Simulation summary

[HSE12s] Nb₄AlC₂As (P6̄m2, hexagonal): calculated E_gap = 0.0 eV
[mBEEF] CsNaPb₂Br₆ (R3, rhombohedral), neutral missing bromine atom (V_Br) (site 2 of 2), 30-atom cell: total magnetization of the cell = 1 μ_B, highest spin magnetic moment among all atomic sites = 0.288 μ_B